Calculated properties

1. VRa2S4 (P2_1/m): r2SCAN+rVV10 distance to the next valence band of its spin 0.00 eV
2. NpFeBr6 (P-31m): r2SCAN+U+rVV10 distance to the next valence band of its spin 0.07 eV